Computed values

compound, space group, case, method, remark, magnetic moment per atom [μB per atom]
Sc3RuCo2Sn3, P-62m, "(10-10) surface, 12.8 Å film", BEEF-vdW, -, 0.02
tetragonal MgMnP, P4/nmm, -, hybrid DFT (HSE06), -, 1.30
RuIr4Co3, P4/mmm, "(110) surface, 3.7 Å film", r2SCAN+SOC, -, 1.19
orthorhombic VOF (vanadium(III) oxyfluoride), Pnma, "(1 0 0) slab, 10.5 Å film", DFT (r2SCAN), -, 0.67
WIrRh, -, "(010) film, about 9 Å thick (on the ordered crystal's own axes), with Co for the outermost Ir", DFT (r2SCAN), -, 0.29
orthorhombic Fe₂CoNi₃, Cmmm, "(0 1 0) slab, 5.2 Å film", WC, -, 1.64
orthorhombic CrGaSe₃, Cmc2₁, -, rVV10, -, 0.60
MnS2O6F2, P-3, "sheet, 1 layer", rVV10, -, 0.45
monoclinic Pb₂FeBiO₆, C2/m, "(0 1 0) slab, 5.7 Å film", hybrid DFT (HSE06), not the ground state, 0.30
tetragonal FeCu₈, I4/mmm, "(0 0 1) slab, 7.1 Å film", DFT (PBEsol), not the ground state, 0.34
tetragonal BaMnFeP₂, I4̄m2, "(1 0 0) slab, 3.8 Å film", hybrid DFT (HSE06), -, 1.40
monoclinic Ta₂VO₆, C2/m, -, DFT (LDA), -, 0.33
orthorhombic Mn₂CoCuZn₄, Pmmm, -, DFT (PBEsol), -, 0.83
CoNi3, R-3m, "(10-10) surface, 6.4 Å film", DFT (r2SCAN), -, 1.05
tetragonal FeCoGa, I4mm, "(1 0 0) slab, 5.7 Å film", hybrid DFT (HSE06), -, 1.57
CrRh₂, -, "(101̄0) thin film, about 12 Å thick", DFT (r2SCAN), doubtful, 0.66